Simulation summary

rhombohedral AgAsSe in #166 | HSE06 | calculated electronic band gap: 0.0 eV
trigonal InMg2B3 in #164 | r²SCAN | formation energy: -0.1 eV per atom
rhombohedral K3BAs2 in #167 | r²SCAN+rVV10 | calculated density: 2.38 g/cm3 | crystal binding energy relative to isolated atoms: 3.00 eV per atom [lab value: K3BAs2 (monoclinic, C2/c): density = 2.468 g/cm³ (calculated from X-ray cell)]
Cs2PbO3 in Cmcm | r²SCAN | average volume per atom: 23 Å³ per atom
tetragonal AgO | r²SCAN | r2SCAN-BTE orientationally averaged lattice thermal conductivity at room temperature in the isotopically pure limit: 3.44 W/mK | relative weight of four-phonon processes in the scattering of heat-conducting phonons at room temperature (r2SCAN Boltzmann transport): 13 %
cubic Al2Ba in #227 | r²SCAN | calculated density: 4.13 g/cm3 | ΔE vs. competing phases: 60 meV atom⁻¹ | crystal binding energy relative to isolated atoms: 3.31 eV per atom | Fermi-level density of states: 0.52 per eV per atom
hexagonal TaCdS2 in #194 | r²SCAN | average volume per atom: 21 Å³ per atom
TlSe-type InGaTe2 in I4/mcm | r²SCAN+rVV10, for the best-conducting or the mean polarisation | interband onset energy (interband ε₂ = 1, best-conducting or average polarisation): 0.89 eV